DD-RSH-CAM with spin-orbit coupling gives Sn3O4F4 (P-4m2) a calculated difference between the lowest direct and fundamental band gaps (E_dir − E_g) in DD-RSH-CAM of 0.39 eV. DD-RSH-CAM with spin-orbit coupling gives the calcium tin oxide Ca2SnO4 (Pbam) a calculated difference between the lowest direct and fundamental band gaps (E_dir − E_g) in DD-RSH-CAM of 0.19 eV. DD-RSH-CAM with spin-orbit coupling gives the indium gallium nitride In2GaN3 (Cc) a calculated difference between the lowest direct and fundamental band gaps (E_dir − E_g) in DD-RSH-CAM of 0.00 eV. DD-RSH-CAM with spin-orbit coupling predicts that Be5Al6Ge5As16 (P-4) has a calculated difference between the lowest direct and fundamental band gaps (E_dir − E_g) in DD-RSH-CAM of 0.00 eV. DD-RSH-CAM with spin-orbit coupling predicts that Ba3Hf2O7 (I4/mmm) has a calculated difference between the lowest direct and fundamental band gaps (E_dir − E_g) in DD-RSH-CAM of 0.11 eV. DD-RSH-CAM with spin-orbit coupling gives PbPtTeO6 (P-31c) a calculated difference between the lowest direct and fundamental band gaps (E_dir − E_g) in DD-RSH-CAM of 0.13 eV. DD-RSH-CAM with spin-orbit coupling predicts that LiBTeO5 (Cc) has a calculated difference between the lowest direct and fundamental band gaps (E_dir − E_g) in DD-RSH-CAM of 0.00 eV. DD-RSH-CAM with spin-orbit coupling gives the cesium gold fluoride Cs2AuF (Pnma) a calculated difference between the lowest direct and fundamental band gaps (E_dir − E_g) in DD-RSH-CAM of 0.10 eV.